Computed values

HSE06 run on PbN3Br [P21/m] (remark: doubtful) finished: effective mass of electrons = 0.64 m_0